## FeTi2O5 in P-1, S substituting for O (next to 2 Fe and 2 Ti), 1 in 20
HSE results
theoretical electronic gap between occupied and empty levels: 1.689 eV
total spin moment per cell: 0.000 μ_B
highest spin magnetic moment among all atomic sites: 3.553 μ_B